{"formula": "Mg2AuZn3", "sg": "R-3m, #166", "xc": "MACE-MPA-0 (machine-learned potential)", "ΔEf [eV atom⁻¹]": -0.26}